First-principles data

strontium vanadium molybdenum oxide (SrV2MoO8) (C2/m, no. 12) by MACE-MPA-0 (machine-learned potential) (remark: without LO-TO splitting) => highest Γ-point phonon frequency 943 cm-1